Calculated properties

Pd9Sc2La (No. 123) was studied in r²SCAN, where its formation energy from the elements equals -0.84 eV/atom. AgRuLa2 (No. 123) was studied in r²SCAN, where its optical dielectric constant (real part, 633 nm) equals 5.4 and its imaginary dielectric function ε_2(633 nm) equals 20. Within r2SCAN+rVV10, UBr2F2 (No. 12) is found to have a conduction-band effective mass at 7° from [10−1] of 10 m_e, an electron m* (∥ b) of 17 m_e and a conduction-band effective mass at 15° from [101] of 24 m_e. RuV2Ti2 (No. 139) was studied in r²SCAN, where its smallest vanadium–vanadium separation d_min equals 2.63 Å and its minimum Ti–Ru interatomic distance equals 2.66 Å.